Computed values

1. a shorted capacitor of wurtzite Al0.67Sc0.33N (0001) on Pt(111) and under Al(111), 8 cation planes thick, ordered alloy with zigzag chains of the rarer cation, fcc Pt and fcc Al strained to fit the film, abrupt single-domain model, polarized toward the top interface, planes counted from the interface that the polarization points away from: r2SCAN+rVV10 (remark: not checked against measurements) avg. cation Bader charge, cation plane no. 7 2.23 e, avg. cation Bader charge, cation plane no. 8 2.07 e
2. 4H-carborundum (#186), Vac_C-Al_Si pair, 4H polytype, charge +1, on the C site with 4 Si at 1.89 Å and the Si site with 4 C at 1.88 to 1.89 Å, atom: Al with 3 C at 1.93 Å, part of the defect: DFT (r2SCAN) (remark: the vacancy's electrons may be shared out unevenly) Al Bader charge q (ground state) 2.15 e
3. amorphous In-Ga oxide (In:Ga = 1:1), In atom (with a share of the trapped electrons; neighbours O at 2.11, 2.16, 2.24, 2.25 and 2.28 Å; nearest metal In at 2.91 Å; 2.39 Å from the defect) at an O vacancy holding one H (charge -1; as H on metal; the missing O was bonded to 3 In and 1 Ga; nearest metals In at 2.0 Å, Ga at 2.1 Å, In at 2.2 Å, In at 2.4 Å and Ga at 3.2 Å): LAK on r2SCAN geometries (remark: such values missed their lab check, which had only other elements; a learned potential made the glass; it may ionize in a larger cell; metals trap two of the electrons, and in HSE06 such forms are almost never as stable as charge +1) ¹¹⁵In C_Q -133 MHz, EFG asymmetry parameter η 0.37
4. non-crystalline In-Ga oxide of metal composition In:Ga = 1:2, O atom (bonded to 1 In and 2 Ga; to 2 In and 2 Ga without the defect; 3.33 Å from the defect) at interstitial H (charge -1; as a hydroxyl; nearest metals In at 2.6 Å, In at 2.8 Å, Ga at 2.9 Å, Ga at 3.0 Å and Ga at 3.4 Å): DFT (r2SCAN) (remark: such values missed their lab check; a learned potential made the glass; metals trap two of the electrons, and in HSE06 such forms are almost never as stable as charge +1; the sign means little, as η is near 1) ¹⁷O quadrupole coupling constant (C_Q) -3.84 MHz, EFG asymmetry parameter η 0.96